[r2SCAN+SOC] tetragonal SrScSb (P4/nmm, No. 129), (100) face, 6.8 Å thick film: computed bandgap energy = 0.00 eV
[GGA-PBEsol] hexagonal Zn₃S₂Te (P6₃mc, No. 186), (101̄0) face, 6.8 Å thick film: computed bandgap energy = 0.59 eV